Simulation summary

Within rSCAN, the gallium aluminum phosphide GaAl2P3 (I-4m2) (biaxial ε_∥ = +1%, (100) plane) is found to have a directionally averaged hole effective mass (harmonic mean) of 0.327 m0, an E_strain of 2.336 meV atom⁻¹ and an average of the two in-plane principal stresses (tension taken as positive) of 1.896 GPa.
Within GFN1-xTB (tight binding), In5PAs4 (I-4m2) (+1.5% uniaxial strain along [110]) is found to have an E_strain of 0.580 meV atom⁻¹ and a uniaxial stress (+ tensile, − compressive) of 0.457 GPa.
In2Ga4P5As (Cm) (uniaxial strain ∥ [100]: -3.6%, transverse dimensions constant) was studied in PBEsol, where its directionally averaged hole effective mass (harmonic mean) equals 0.235 m0, its E_strain equals 13.10 meV atom⁻¹ and its uniaxial stress (+ tensile, − compressive) equals -5.181 GPa.
Within MACE-MPA-0 (machine-learned potential), Fe3Rh4In (Pmmm) is found to have a minimum optical phonon frequency ω_min at the Γ point (imaginary modes negative) of 53.47 cm^-1.